Simulation summary

crystal & symmetry & system & method & calculated band gap E$_{g}$ [eV] & expt. \\
\hline
SrCa$_{3}$Ir$_{2}$Ag$_{2}$N$_{2}$ & Pmma & - & r2SCAN+SOC & 0.00 & - \\
HgMgTe$_{2}$ & P3m1 & - & LC-ωPBE & 5.17 & - \\
Hg$_{3}$SnSe$_{3}$Te & Amm2 & - & WC & 0.00 & - \\
K$_{3}$ClBr$_{2}$ & P$\bar{3}$m1 & - & SOGGA11-X & 7.01 & - \\
Ga$_{5}$PAs$_{4}$ & Imm2 & +3% (001) biaxial strain, out-of-plane dimension fixed & r²SCAN & 0.62 & unstrained GaP0.2As0.8 (alloy, F-43m): band gap = 1.65 eV (300 K, direct, electroreflectance) \\
AlAsSSe$_{3}$ & P1 & - & HSE & 1.97 & - \\
GeH3Br & Cmc21 & - & HSEsol & 5.24 & - \\
ScNi$_{4}$Co & F$\bar{4}$3m & - & GGA-PBEsol & 0.00 & - \\